Simulation summary

With a mean-field microkinetic model on optB88-vdW//rev-vdW-DF2 (worse than guessing on published processes), we obtain for thermal ALD of Rh on Rh(111) from Rh(EtCp)(CO)2, then CH3CH2OH (doses: 10 Pa for 2 s then 100 Pa for 10 s, with 5 s purges) (remark: this model missed its lab check; the model has no sink for the precursor's carbon, so any that stays limits growth; self-limited growth, with solid C favoured) a net Rh atom uptake per ALD cycle at 200 °C of 0.38 atoms/nm², a net Rh atom uptake per ALD cycle at 300 °C of 2.3 atoms/nm² and a net Rh atom uptake per ALD cycle at 400 °C of 3.7 atoms/nm². With a mean-field microkinetic model on optB88-vdW//rev-vdW-DF2 (worse than guessing on published processes), we obtain for an AB-type thermal ALD process (A = [RhCl(CO)2]2, B = SiH3CH3) for RhSi on Si-terminated RhSi(011) in the MnP structure (lattice constants b < a < c) (doses: 10 Pa for 2 s then 100 Pa for 10 s, with 5 s purges) (remark: this model missed its lab check; growth from the precursor alone may be false; the model has no sink for the precursor's carbon, so any that stays limits growth; some by-products' volatility is assumed; saturation is unsure, as dense layers rebuild the surface; self-limited growth, with solid C favoured; the amount may depend on the film's assumed reach) a net Rh atom uptake per ALD cycle at 300 °C of 28 atoms/nm² and a net Si atom uptake per ALD cycle at 300 °C of 37 atoms/nm².